CuVO3 in Im-3, -1% biaxial strain in the (001) plane by DFT-r2SCAN => volume 9.3 Å³/atom
NiCa4S6 in R-3c by DFT-r2SCAN => volume 21.0 Å³/atom
ZnCu2Pt2 in R-3m by WC => density of states within about 0.2 eV of the Fermi energy 0.450 states/eV per atom
ScHSSe in Cmc21, +3% biaxial strain in the (010) plane, other dimensions held by r2SCAN+rVV10 => CBM effective mass 1.25 mₑ
AgBC4N4 in P-43m, at a pressure of 3 GPa by DFT-HSE06 (remark: doubtful) => hole effective mass mh* harmonically averaged over directions 4.046 mₑ
CdPb4Te5 in I4/mmm by DFT (LDA) => formation energy -0.33 eV per atom
Sn5In7 in Pmm2 by DFT-r2SCAN => volume 26.9 Å³/atom
ZnCuPtSr in R3m by DFT-PBEsol => B0 65 GPa
Ta2CuO6 in P-42_1m by DFT-HSE06 (remark: doubtful: it includes the strain energy of another functional's geometry) => ΔE relative to the P42/mnm configuration 0.218 meV/atom
Al2W3Ti3C4 in P3m1 by DFT-PBEsol => volume 12.0 Å³/atom
Pd2Ge in P63/mmc by r2SCAN-L => formation energy -0.32 eV per atom
CoRbO6Cl in P312 by DFT-PBEsol => volume 13.3 Å³/atom